Simulation summary

formula & case & method & remark & desorption energy E$_{des}$ of the volatile product [eV] \\
\hline
α-cristobalite SiO$_{2}$(101) at 4.9 OCH$_{3}$/nm² & etch step (*O)3Si(OCH3) + HF(g) + HF(g) → (*O)2SiF(OCH3) + *OH + HF(g) (HF breaking the Si-O back bond, with a second HF as the proton's relay), 1.63 nm² cell & HSE06-D3(BJ)//r2SCAN+rVV10 & not checked against measurements; a better way to the gas may need less & 0.36 \\